| Formula | System | Theory | Remark | ¹¹⁵In nuclear quadrupole coupling constant (C_Q) [MHz] |
|---|---|---|---|---|
| low-density amorphous InGaZnO<sub>4</sub> (4.75 g/cm³) | In atom (bonded to 5 O at 2.04 to 2.23 Å) (the higher in coupling of 2 such), defect-free, quenched sample 8 | HSE06 on r2SCAN geometries | such values missed their lab check, which had only other elements; a learned potential made the glass | 201 |